Task: estimate the HSE06 result for BaW2O6(TeO3) (Pnma).
Answer: theoretical minimum direct energy gap 4.29 eV and theoretical band gap with SOC 4.15 eV

Task: estimate the BEEF-vdW, on RPBE's structures result for AsCu3Se4(110) surface (P-43m).
Answer: H adsorption energy (BEEF-vdW) -0.07 eV, BEEF-vdW adsorption energy of CO -0.52 eV and BEEF-vdW adsorption energy of H relative to that of CO 0.45 eV

Q: What does r2SCAN give for PtS(120) surface (P4_2/m) (remark: may be polar)?
A: The E_surf is 1.17 J/m².

Task: estimate the r2SCAN result for a neutral V_Bi center in BaBiCeO6Sr (P-1) (bismuth chemical potential at its upper limit).
Answer: formation energy E_f 3.37 eV

Task: estimate the r2SCAN+rVV10 result for a neutral V_Cd center in As4CdGe2Mg (I-4) (cadmium chemical potential at its upper limit).
Answer: formation energy E_f 2.32 eV

Task: estimate the r2SCAN+rVV10 result for CHf3Sn (Cmcm).
Answer: formation energy -0.75 eV/atom

Task: estimate the HSE06 result for Mg3PdAl4(HPO4)4(PO4)4·8H2O (P1).
Answer: theoretical E_g 3.72 eV

Task: estimate the r2SCAN result for LaAuS2 (Pnnm).
Answer: theoretical density 6.45 g cm⁻³, energy relative to competing phases 14 meV/atom and cohesive energy (E_coh) 4.92 eV/atom